First-principles data

CaY15Si16 in Cmm2 by r2SCAN → mass per unit volume 4.34 g/cm3, formation energy with respect to competing phases 6 meV/atom, cohesive energy of the solid 5.21 eV atom⁻¹, DOS(E_F) 0.48 per eV per atom
CaSm₂FeS₅ in I4/mcm by r2SCAN → formation energy -1.87 eV atom⁻¹